Calculated properties

I2NbSSe, free-standing 2D crystal
functional: PBE0@PBE
E_vac − E_VBM: 5.9 eV